DFT results

When the (0001) surface of WPb2 (space group P6222) (12.7 Å film) is calculated with PET-OMAD-S (machine-learned potential), the surface energy γ is 0.50 J/m2.